Simulation summary

According to PBEsol, a (10-10) film of Ti2Rh3Cu (about 7 Å thick ({211} on the underlying cubic axes)) has a cell parameter a of 4.260 angstrom, a unit-cell parameter b of 10.46 angstrom, an average nearest-neighbour interatomic distance of 2.505 angstrom and a thickness between the outermost atoms of 5.986 angstrom.
At the SOGGA11 level, BaSr3Cu2As2O2 (Pm) shows an enthalpy of formation of -1.3 eV per atom.
According to GW (G₀W₀@r²SCAN), 3R-tungsten disulphide has a computed Eg of 1.5 eV. Experiment gives it an optical gap of 2.07 eV (3R).
According to r²SCAN+rVV10, the (110) surface of Zr5RuCo4 (P4/mmm) (6.7 Å film) (remark: doubtful: it includes the strain energy of another functional's geometry) has a specific surface energy of 2.3 J m-2.
At the PBEsol level, neutral antisite Pb on the Cd sublattice (Pb_Cd) in a sheet of Pb3CdSSe3 (32-atom cell) (remark: doubtful) shows an EA of 3.4 eV.
At the WC level, a (0001) slab of BaAu3Bi3 (P6_3/m) (4.8 Å film) (remark: doubtful: it includes the strain energy of another functional's geometry) shows a specific surface energy of 0.7 J m-2.
According to r2SCAN, TaSiTe (P4/nmm) has a DOS near EF (about ±0.4 eV) of 0.405 states/eV per atom.
At the r²SCAN+rVV10 level, a neutral As-on-In antisite (site 3 of 7) in In7PAs4Sb2 (R3m) (42-atom cell, from the pure elements) (remark: doubtful: it includes the strain energy of another functional's geometry) shows an E_f of 1.4 eV.
According to optB86b-vdW, silicon monotelluride (R-3m) (remark: doubtful) has a DOS near EF (about ±0.4 eV) of 0.259 states/eV per atom.
According to PBEsol, a neutral vacant Lu site (Va_Lu) in LuWO4Cl (P-1) (42-atom cell, from the pure elements) has an E_f of 12.6 eV.
According to r2SCAN, substitutional Ir on the Cu site (Ir_Cu) in stannite-type CZGS (1 in 8) has a cell parameter a of 5.298 angstrom, a length of lattice vector c of 10.64 angstrom, an average nearest-neighbor distance at the 4-coordinate dopant site of 2.290 angstrom and a ΔV_atom/V_atom of 0.778 %.
At the r2SCAN level, a (100) slab of Mg2Pd (I4/mcm) (9.5 Å film) shows a DOS near EF (about ±0.2 eV) of 0.398 states/eV per atom.
According to HISS, a (100) slab of MgAl2GeO6 (C2/c) (7.9 Å film) has an EA of 3.4 eV.
According to r2SCAN, VMoAs4 (Cm) has an enthalpy of formation of -0.4 eV per atom.
According to PBEsol, a (10-10) slab of Pd6Ge2As (P-62m) (11.9 Å film) has an E_vac − EF of 4.8 eV.
According to PBEsol, boron incorporated on the zinc sublattice (site 2 of 4) in orthorhombic ordered ZnS₀.₇₅Se₀.₂₅ (Pmc2₁, No. 26) (1 in 16) has a substitution energy E_sub of 3.3 eV.
According to r²SCAN+rVV10, Ge8SSe7 (Cm) has a cell parameter a of 9.042 angstrom, a unit-cell parameter b of 7.560 angstrom and a length of lattice vector c of 10.91 angstrom.
At the HSE12 level, Ru3Ir (Pmmn) shows a computed Eg of 0.0 eV.
At the HSE06 level, a (11-20) slab of ScAgTe2 (R3m) (6.3 Å film) shows a specific surface energy of 0.4 J m-2.
At the PBEsol level, substitutional In on the Mg site (In_Mg) in CaMgCu (P2_1/c) (1 in 8) shows a DOS near EF (about ±0.4 eV) of 0.556 states/eV per atom.
According to LDA, a (110) slab of Ca2CdAsBi (Cmc2_1) (8.6 Å film) has an EA of 2.8 eV.
According to EAM (force field), WPd4 (I4/m) has a lowest zone-centre optic mode frequency (negative when imaginary) of 109.1 cm^-1.
At the PBEsol level, MnFe7 (Cmmm) shows a net magnetic moment μ of 1.9 μB per atom.
According to r²SCAN-L, BeCd3Te2Se2 (Cmm2) (remark: doubtful) has a hole effective mass (harmonic mean over directions) of 0.635 m_e.